Formula & Symmetry & System & Functional & Near-Fermi-level density of states (DOS, window half-width ≈ 0.2 eV) [states/eV per atom] & Elastic strain energy [meV per atom] & Mean in-plane normal stress in the tension-positive convention [GPa] \\
\hline
Ti₂HfVN₄ & R3m, rhombohedral & -3% equibiaxial strain in (0001) & r2SCAN & 0.474 & 30.93 & -17.22 \\